Computed values

With DFT (PBEsol), we obtain for InAl2Sb2As (space group I-4m2) a bulk modulus of 55 GPa.